{"compound": "In2Ni", "space_group": "P-3m1, #164", "method": "LDA (VWN)", "electronic density of states near the Fermi level (within about 0.2 eV) [states/eV per atom]": 0.586, "⟨vF⟩ [10⁵ m/s]": 6.240}
{"compound": "AuInSe2", "space_group": "P3m1, #156", "method": "DFT (PBEsol)", "electronic density of states near the Fermi level (within about 0.2 eV) [states/eV per atom]": 0.192}
{"compound": "AsNPbZr", "space_group": "P3m1, #156", "system": "at 1 GPa", "method": "DFT (PBE)", "electronic density of states near the Fermi level (within about 0.2 eV) [states/eV per atom]": 0.408, "⟨vF⟩ [10⁵ m/s]": 7.061}
{"compound": "MoN2W", "space_group": "P-3m1, #164", "system": "+3% uniaxial strain along [0001]", "method": "rSCAN", "electronic density of states near the Fermi level (within about 0.2 eV) [states/eV per atom]": 0.471, "⟨vF⟩ [10⁵ m/s]": 7.149}
{"compound": "CNZr2", "space_group": "R-3m, #166", "system": "+1% biaxial strain in the (0001) plane", "method": "DFT (PBEsol)", "electronic density of states near the Fermi level (within about 0.2 eV) [states/eV per atom]": 0.251, "⟨vF⟩ [10⁵ m/s]": 8.155, "strain energy [meV/atom]": 3.788, "mean in-plane stress (negative in compression) [GPa]": 5.066}
{"compound": "AuIn2Sn2", "space_group": "C2/c", "system": "+3.6% uniaxial strain along [001], other dimensions held", "method": "r2SCAN meta-GGA", "electronic density of states near the Fermi level (within about 0.2 eV) [states/eV per atom]": 0.442, "uniaxial tensile stress (negative in compression) [GPa]": 2.556}
{"compound": "AsCo2I", "system": "two-dimensional (2D) nanosheet, on the lattice of Fe2AsI", "method": "DFT (PBEsol)", "remark": "doubtful", "electronic density of states near the Fermi level (within about 0.2 eV) [states/eV per atom]": 1.009}
{"compound": "NiPTe3", "space_group": "R-3", "method": "rev-vdW-DF2", "electronic density of states near the Fermi level (within about 0.2 eV) [states/eV per atom]": 0.712}
{"compound": "Ag2CuPb", "space_group": "Pmn21, #31", "method": "MS2", "electronic density of states near the Fermi level (within about 0.2 eV) [states/eV per atom]": 0.281}
{"compound": "rock-salt TiN", "space_group": "Fm-3m", "method": "DFT-LDA", "electronic density of states near the Fermi level (within about 0.2 eV) [states/eV per atom]": 0.394, "⟨vF⟩ [10⁵ m/s]": 7.419, "Voigt–Reuss–Hill shear modulus [GPa]": 212.0, "Young's modulus E in the Hill approximation [GPa]": 520.7, "elastic stiffness c11 [GPa]": 688.0, "elastic stiffness c12 [GPa]": 135.1, "observed": "shear modulus = 192 GPa (cubic), Young's modulus = 350 GPa, C11 = 625 GPa (cubic), C12 = 165 GPa (cubic)"}
{"compound": "Sb2Ta3", "space_group": "R-3m, #166", "method": "DFT (PBEsol)", "electronic density of states near the Fermi level (within about 0.2 eV) [states/eV per atom]": 0.602}
{"compound": "HfN3NbZr", "space_group": "P3m1, #156", "system": "+1.5% uniaxial strain along [0001]", "method": "DFT (PBEsol)", "electronic density of states near the Fermi level (within about 0.2 eV) [states/eV per atom]": 0.344, "uniaxial tensile stress (negative in compression) [GPa]": 5.081}